an isolated pair of neutral Sc and Cs atoms, lowest electronic state found, head-on collision, by centre-of-mass energy / scalar-relativistic ωB97M-V (remark: not checked against measurements) / closest-approach distance at 1 eV: 2.508 Å / closest-approach distance at 3 eV: 2.191 Å / closest-approach distance at 10 eV: 1.846 Å / closest-approach distance at 30 eV: 1.523 Å / closest-approach distance at 100 eV: 1.170 Å / closest-approach distance at 300 eV: 0.881 Å
isolated system of one neutral arsenic atom and one neutral lanthanum atom, head-on approach along the lowest potential curve found, at the stated c.m. energy / scalar-relativistic r2SCAN (remark: not checked against measurements) / closest-approach distance at 300 eV: 0.920 Å / closest-approach distance at 1000 eV: 0.675 Å / closest-approach distance at 3000 eV: 0.4761 Å
isolated system of one neutral boron atom and one neutral cesium atom, head-on approach along the lowest potential curve found, at the stated c.m. energy / scalar-relativistic LDA (remark: not checked against measurements; the basis may hold a barely bound electron too tightly) / closest-approach distance at 1000 eV: 0.4144 Å
isolated system of one neutral tellurium atom and one neutral lutetium atom, head-on approach along the lowest potential curve found, at the stated c.m. energy / scalar-relativistic ωB97M-V (remark: not checked against measurements) / closest-approach distance at 1 eV: 2.045 Å / closest-approach distance at 3 eV: 1.968 Å / closest-approach distance at 10 eV: 1.797 Å / closest-approach distance at 30 eV: 1.557 Å / closest-approach distance at 100 eV: 1.253 Å / closest-approach distance at 300 eV: 0.988 Å
isolated system of one neutral yttrium atom and one neutral rhenium atom, head-on approach along the lowest potential curve found, at the stated c.m. energy / scalar-relativistic MP2 (remark: not checked against measurements; lacks spin-orbit coupling, which matters here; far from CCSD(T), as second order isn't enough) / closest-approach distance at 1 eV: 1.770 Å / closest-approach distance at 3 eV: 1.700 Å / closest-approach distance at 10 eV: 1.568 Å
isolated system of one neutral oxygen atom and one neutral iron atom, head-on approach along the lowest potential curve found, at the stated c.m. energy / scalar-relativistic r2SCAN (remark: not checked against measurements) / closest-approach distance at 1000 eV: 0.3755 Å / closest-approach distance at 3000 eV: 0.2335 Å
isolated system of one neutral manganese atom and one neutral tellurium atom, head-on approach along the lowest potential curve found, at the stated c.m. energy / scalar-relativistic PBE0 (remark: not checked against measurements) / closest-approach distance at 1000 eV: 0.616 Å / closest-approach distance at 3000 eV: 0.440 Å
isolated system of one neutral silicon atom and one neutral platinum atom, head-on approach along the lowest potential curve found, at the stated c.m. energy / scalar-relativistic MP2 (remark: not checked against measurements) / closest-approach distance at 1000 eV: 0.574 Å
an isolated pair of neutral Cs and Hf atoms, lowest electronic state found, head-on collision, by centre-of-mass energy / scalar-relativistic MP2 (remark: not checked against measurements) / closest-approach distance at 300 eV: 1.009 Å
isolated system of one neutral nitrogen atom and one neutral iodine atom, head-on approach along the lowest potential curve found, at the stated c.m. energy / scalar-relativistic LDA (remark: not checked against measurements) / closest-approach distance at 1 eV: 1.505 Å / closest-approach distance at 3 eV: 1.447 Å / closest-approach distance at 10 eV: 1.323 Å / closest-approach distance at 30 eV: 1.152 Å / closest-approach distance at 100 eV: 0.915 Å / closest-approach distance at 300 eV: 0.673 Å
isolated system of one neutral technetium atom and one neutral tin atom, head-on approach along the lowest potential curve found, at the stated c.m. energy / scalar-relativistic r2SCAN (remark: not checked against measurements; r2SCAN's free Tc atom has a configuration that isn't the lowest in CCSD(T)) / closest-approach distance at 1 eV: 1.966 Å / closest-approach distance at 3 eV: 1.889 Å / closest-approach distance at 10 eV: 1.721 Å / closest-approach distance at 30 eV: 1.497 Å / closest-approach distance at 100 eV: 1.209 Å
isolated system of one neutral beryllium atom and one neutral oxygen atom, head-on approach along the lowest potential curve found, at the stated c.m. energy / scalar-relativistic ωB97M-V (remark: not checked against measurements) / closest-approach distance at 1000 eV: 0.1801 Å / closest-approach distance at 3000 eV: 0.0913 Å
an isolated pair of neutral Nb and I atoms, lowest electronic state found, head-on collision, by centre-of-mass energy / scalar-relativistic r2SCAN (remark: not checked against measurements) / closest-approach distance at 1 eV: 2.039 Å / closest-approach distance at 3 eV: 1.959 Å / closest-approach distance at 10 eV: 1.788 Å / closest-approach distance at 30 eV: 1.554 Å / closest-approach distance at 100 eV: 1.251 Å / closest-approach distance at 300 eV: 0.969 Å
isolated system of one neutral ruthenium atom and one neutral tin atom, head-on approach along the lowest potential curve found, at the stated c.m. energy / scalar-relativistic PBE0 (remark: not checked against measurements) / closest-approach distance at 1 eV: 1.939 Å / closest-approach distance at 3 eV: 1.860 Å / closest-approach distance at 10 eV: 1.697 Å / closest-approach distance at 30 eV: 1.483 Å / closest-approach distance at 100 eV: 1.210 Å / closest-approach distance at 300 eV: 0.952 Å
an isolated pair of neutral C and Tl atoms, lowest electronic state found, head-on collision, by centre-of-mass energy / scalar-relativistic ωB97M-V (remark: not checked against measurements) / closest-approach distance at 300 eV: 0.672 Å / closest-approach distance at 1000 eV: 0.461 Å / closest-approach distance at 3000 eV: 0.3052 Å
an isolated pair of neutral Mn and Mo atoms, lowest electronic state found, head-on collision, by centre-of-mass energy / scalar-relativistic Hartree-Fock (remark: not checked against measurements) / closest-approach distance at 3 eV: 2.058 Å / closest-approach distance at 10 eV: 1.637 Å / closest-approach distance at 30 eV: 1.288 Å / closest-approach distance at 100 eV: 1.008 Å / closest-approach distance at 300 eV: 0.798 Å / closest-approach distance at 1000 eV: 0.595 Å
isolated system of one neutral zinc atom and one neutral bismuth atom, head-on approach along the lowest potential curve found, at the stated c.m. energy / scalar-relativistic Hartree-Fock (remark: not checked against measurements) / closest-approach distance at 300 eV: 0.928 Å / closest-approach distance at 1000 eV: 0.683 Å / closest-approach distance at 3000 eV: 0.502 Å
isolated system of one neutral zinc atom and one neutral yttrium atom, head-on approach along the lowest potential curve found, at the stated c.m. energy / scalar-relativistic MP2 (remark: not checked against measurements; less sure, as one determinant describes the pair poorly) / closest-approach distance at 1 eV: 2.373 Å / closest-approach distance at 10 eV: 1.659 Å
isolated system of one neutral nickel atom and one neutral cadmium atom, head-on approach along the lowest potential curve found, at the stated c.m. energy / scalar-relativistic ωB97M-V (remark: not checked against measurements) / closest-approach distance at 1000 eV: 0.613 Å / closest-approach distance at 3000 eV: 0.4422 Å
isolated system of one neutral neon atom and one neutral indium atom, head-on approach along the lowest potential curve found, at the stated c.m. energy / scalar-relativistic Hartree-Fock (remark: not checked against measurements) / closest-approach distance at 1 eV: 2.158 Å / closest-approach distance at 3 eV: 1.811 Å / closest-approach distance at 10 eV: 1.494 Å / closest-approach distance at 30 eV: 1.242 Å / closest-approach distance at 100 eV: 0.975 Å / closest-approach distance at 300 eV: 0.721 Å
isolated system of one neutral aluminum atom and one neutral iridium atom, head-on approach along the lowest potential curve found, at the stated c.m. energy / scalar-relativistic CCSD(T) (remark: not checked against measurements; lacks spin-orbit coupling, which matters here) / closest-approach distance at 1 eV: 1.711 Å / closest-approach distance at 3 eV: 1.643 Å / closest-approach distance at 10 eV: 1.486 Å / closest-approach distance at 30 eV: 1.281 Å / closest-approach distance at 100 eV: 1.028 Å
isolated system of one neutral fluorine atom and one neutral strontium atom, head-on approach along the lowest potential curve found, at the stated c.m. energy / scalar-relativistic MP2 (remark: not checked against measurements) / closest-approach distance at 1 eV: 1.481 Å / closest-approach distance at 3 eV: 1.428 Å / closest-approach distance at 10 eV: 1.297 Å / closest-approach distance at 30 eV: 1.101 Å / closest-approach distance at 100 eV: 0.865 Å / closest-approach distance at 300 eV: 0.662 Å
isolated system of one neutral cobalt atom and one neutral germanium atom, head-on approach along the lowest potential curve found, at the stated c.m. energy / scalar-relativistic Hartree-Fock (remark: not checked against measurements) / closest-approach distance at 1000 eV: 0.548 Å / closest-approach distance at 3000 eV: 0.3865 Å
isolated system of one neutral silicon atom and one neutral arsenic atom, head-on approach along the lowest potential curve found, at the stated c.m. energy / scalar-relativistic Hartree-Fock (remark: not checked against measurements) / closest-approach distance at 1 eV: 1.778 Å / closest-approach distance at 3 eV: 1.666 Å / closest-approach distance at 10 eV: 1.474 Å / closest-approach distance at 30 eV: 1.238 Å / closest-approach distance at 100 eV: 0.937 Å / closest-approach distance at 300 eV: 0.704 Å